Computed values

Formula  Case  Method  Remark  Co-adsorption energy of both molecules before reaction (negative if bound) [eV]  Reaction energy (from the separated reactants to the separated products) [eV]  Reaction energy (from the separated reactants to the adsorbed products, before desorption) [eV]  Desorption energy of the gaseous product [eV]
Ge(110), with one H on each top Ge atom  etch step (*Ge)(*GeH)2GeH + HF(g) + H2O(g) → (*Ge)(*GeH)GeHF + *GeH2 + H2O(g) (HF breaking the Ge-Ge chain bond, with H2O as the proton's relay), 1.36 nm² cell  HSE06-D3(BJ)//r2SCAN+rVV10 with a ωB97M-V cluster correction  not checked against measurements  -0.64  0.54  0.25  0.29